cubic Mn3ZnC (Pm-3m), biaxially strained by +1.2% in the (110) plane / BLYP / DOS within ~0.2 eV of E_F 0.651 states/eV per atom / spin polarization P close to the Fermi level -57.55 % / maximum spin magnetic moment on a single atom 2.524 μB; vs experimental value: unstrained Mn3ZnC (cubic, Pm-3m): ordered moment = 1.6 μB (for Mn, ferromagnetic cubic phase, between 233 K and 380 K)
La2AuAl7 (P4mm) / DFT-HSE06 / formation energy -0.58 eV/atom
CaCu2Ag2 (I4/mmm) / MS2 (remark: doubtful: it includes the strain energy of another functional's geometry) / formation energy -0.01 eV/atom
Al4P2AsSb (I-4) / DFT-PBEsol / C13 55.91 GPa / C33 107.4 GPa / C44 50.72 GPa / isotropic Poisson ratio (VRH) 0.274 / H_V (empirical estimate) 5.887 GPa / polycrystalline longitudinal elastic wave velocity v_l 6.157 km/s
SnGe3C2 (P3m1), +1.6% biaxial strain in the (0001) plane / OFR2 / cell volume per atom 17.4 Å³ per atom
orthorhombic Be4ZrTi (Immm) / DFT-HSE06 / theoretical E_gap 0.00 eV
monoclinic Cu2GeO3 (Cc) / DFT-r2SCAN / CBM effective mass 0.70 m0
In3Al2P5 (I-4m2) / DFT-PBEsol / formation energy -0.34 eV/atom
tetragonal BaAg2SiSe4 (I-42m), biaxially strained by +1.5% in the (001) plane / DFT-r2SCAN / theoretical E_gap 0.59 eV; vs experimental value: unstrained BaAg2SiSe4 (tetragonal, I-42m): band gap = 1.83 eV
triclinic AgCdVSO3 (P1) / DFT-PBEsol / density ρ 4.812 g/cm3 / nearest-neighbor distance averaged over all atoms 1.919 angstrom / length of lattice vector a 5.102 angstrom / b 5.354 angstrom / ⟨d_NN⟩ (Cd site, 3-fold coordination) 2.204 angstrom
tetragonal Hg6S3Se2Te (P-4m2) / PET-OMat-S (machine-learned potential) (remark: without LO-TO splitting) / highest Γ-point phonon frequency 219 cm^-1
AlGaPSb (Cc) / PET-OMAD-S+D3(BJ) (machine-learned potential) / bulk modulus K 69 GPa
orthorhombic TiSiO4 (Pnc2) / rMS-RPBEl / cell volume per atom 9.1 Å³ per atom
monoclinic K2AuAgS2 (C2/m) / r2SCAN+D3(BJ) / static dielectric constant 9.6
La4Pt4Sb3As (Imm2) / DFT-r2SCAN (remark: doubtful: the cell and its end members may not have kept one structure) / mixing enthalpy with respect to P63/mmc LaPtAs and P63/mmc LaPtSb 8.694 meV atom⁻¹
InAlTe3 (P21/m), +1.2% shear strain between [010] and [001] / MACE-MPA-0+D3(BJ) (machine-learned potential) (remark: without LO-TO splitting) / highest Γ-point phonon frequency 354 cm^-1